First-principles data

tin impurity at the CSL Σ9 (221)[11̄0] symmetric tilt boundary in fcc rhodium, one solute per 0.87 nm² of boundary area | r²SCAN (remark: this method missed its lab check) | solute binding energy at the most stable site relative to a substitutional site in bulk Rh, negative if bound -0.25 eV
Hf segregant at the Ti-terminated Rh(111)/TiN(111) coincidence interface, Γ = 1/1.00 atoms/nm², 16:13 interface supercell, twisted by 13.9°, TiN lattice strained -0.4% and -0.4% | r²SCAN (remark: not checked against measurements; an idealized interface, with no sites tried inside the TiN) | solute binding energy at the most stable site relative to a substitutional site in bulk Rh, negative if bound 0.07 eV